DFT results

TASK predicts that Ba3La4O9 [R3] has a theoretical E_g^dir of 4.971 eV.